First-principles data

With DFT (r2SCAN), we obtain for BaCu6As2 [P4/mmm] a mass density of 7.273 g/cc, a nearest-neighbor distance averaged over all atoms of 2.552 Å, an a-axis length of 4.177 Å, a c-axis length of 8.748 Å and a mean distance between the barium site and the 16 closest atoms of 3.550 Å.